## intermetallic Ti$_{2}$TaTl (space group Fm$\bar{3}$m, no. 225)
r²SCAN results
net spin moment: 0.00 μ_B/atom

## iron platinum oxide (FePtO$_{4}$) (space group Cmmm, no. 65)
PBEsol+DMFT at 600 K with no U on the anions, paramagnetic, from the conductivity under 0.5 eV results
plasma energy ħω_p from σ$_{1}$(ω) below 0.5 eV in dynamical mean-field theory: 2.28 eV

## MgHf4O9 (space group C2/m)
r²SCAN results
calculated density: 9.04 g cm⁻³
formation energy with respect to competing phases: 71 meV/atom
energy of cohesion: 7.38 eV/atom

## scandium iron arsenide (Sc$_{6}$FeAs$_{2}$) (space group P$\bar{6}$2m, no. 189)
r²SCAN+rVV10 results
bulk elastic modulus: 82 GPa

## InIr2O6 (space group P21/m)
r²SCAN results
formation enthalpy: -1.06 eV/atom

## calcium mercury zinc sulfide (Ca$_{2}$HgZnS$_{4}$) (space group I$\bar{4}$2m, no. 121)
r²SCAN+rVV10 results
net spin moment: 0.00 μ_B/atom

## thallium copper hafnium sulfide (Tl$_{2}$Cu$_{2}$HfS$_{4}$) (space group C2/m, no. 12)
HSE results
calculated energy band gap: 1.19 eV

## NiCu6Zn12 (space group R-3)
r²SCAN+rVV10 results
volume per atom: 12.9 Å³ per atom

## Bi$_{4}$GeSe$_{7}$ (10$\bar{1}$2) surface (space group P$\bar{3}$m1, no. 164)
r²SCAN+rVV10 results
specific surface energy: 0.48 J/m^2

## Fe5Co2 (space group R-3m)
OFR2 results
calculated density: 8.44 g cm⁻³
electronic DOS g(E$_{F}$): 0.39 per eV per atom

## SiSeS (space group P2$_{1}$/c, no. 14)
optB86b-vdW results
calculated density: 3.09 g cm⁻³
formation energy with respect to competing phases: 7 meV/atom
lab value: SiSeS (phase not stated): density = 2.67 g/cm³ (orthorhombic, shock-synthesised, X-ray density)

## yttrium tin antimonide (Y$_{10}$Sn$_{3}$Sb$_{3}$) (space group P$\bar{6}$2m, no. 189), (10$\bar{1}$0) face
r²SCAN results
WF: 3.97 eV

## BeCu$_{2}$SiS$_{4}$ (space group I$\bar{4}$2m, no. 121), temperature: 600, carriers: electrons, doping: 19
r²SCAN's bands with HSE06's correction to the gap (with spin-orbit coupling) results
bandgap calculated with spin–orbit coupling (SOC): 2.70 eV

## Ti2SnO6 (space group P-31m), temperature: 300, grain: 20
Boltzmann equation in PBEsol results
isotropic average of κ$_{ph}$ at room temperature from the Peierls-Boltzmann equation at the PBEsol level: 7.13 W/mK
smallest principal value of the PBEsol BTE lattice thermal conductivity tensor at room temperature: 6.82 W/mK
lattice thermal conductivity anisotropy κ$_{max}$/κ$_{min}$ at room temperature (PBEsol, BTE): 1.07
PBEsol-BTE average phonon linewidth normalized by frequency at room temperature: 5.28 %
ratio of off-diagonal to total phonon thermal conductivity at room temperature in a PBEsol BTE calculation: 8.31 %
directionally averaged κ$_{L}$ at room temperature for 20 nm grains from the PBEsol phonon BTE: 3.22 W/mK

## intermetallic Ni$_{7}$Sn$_{8}$ (space group P2/m, no. 10)
anisotropic Eliashberg theory in r²SCAN results
superconducting transition temperature from anisotropic Eliashberg theory with the r2SCAN functional: 0.0 K

## yttrium cobalt oxide (Y$_{3}$CoO$_{6}$) (space group Cmc2$_{1}$, no. 36)
r²SCAN results
largest d$_{33}$ over all crystal orientations: 2.8 pC/N
maximum longitudinal piezoelectric stress coefficient: 0.27 C/m2
largest transverse piezoelectric stress coefficient e$_{31}$,f of a film clamped in plane: 0.46 C/m2
d$_{h}$: 1.88 pC/N
lowest principal piezoelectric d coefficient (E ∥ polar axis): -0.6 pC/N
largest shear component of the piezoelectric tensor d$_{ij}$: 7.5 pC/N

## silver titanium telluride (Ag$_{2}$TiTe$_{3}$) (space group C2/m, no. 12)
r²SCAN results
bulk elastic modulus: 37 GPa

## nickel zinc antimonide (Ni$_{6}$ZnSb) (space group P$\bar{6}$m2, no. 187)
r²SCAN, from the Fermi surface results
average plasma frequency: 2.82 eV

## ZnMgTeSe (space group R3m, no. 160)
r²SCAN+rVV10 results
volume per atom: 27.3 Å³ per atom

## intermetallic ZrAuGa (space group P$\bar{6}$m2, no. 187)
r²SCAN results
shear modulus: 70 GPa
modulus of elasticity: 180 GPa

## yttrium iron carbide (Y$_{2}$FeC$_{2}$) (space group C2/m, no. 12), nonmagnetic calculation
r²SCAN results
calculated density: 5.51 g cm⁻³
energy of cohesion: 5.89 eV/atom
electronic DOS g(E$_{F}$): 0.94 per eV per atom

## orthorhombic NiGe (space group Pnma)
r²SCAN results
net spin moment: 0.00 μ_B/atom

## C14 zirconium dialuminide
revTPSS results
volume per atom: 17.4 Å³ per atom

## DyFeO3 (space group Pnma)
Meep, on r²SCAN+U with the gap of HSE06 results
extinction ratio of the wire grid at 248 nm: 25.4 dB
WGP transmittance at 248 nm: 45 %